First-principles data

1. Hf5Sn3 in contact with 4H-SiC(000-1): r2SCAN with HSE06 band edges (remark: this method failed its lab check) electron Schottky barrier 1.37 eV, hole Schottky barrier 1.76 eV
2. I41md NbP(103) on R-3m YOF(0001): r2SCAN+rVV10 with HSE06 band edges (remark: this method failed a lab check: a barrier's change between two metals on one substrate) electron Schottky barrier 2.87 eV, hole Schottky barrier 3.79 eV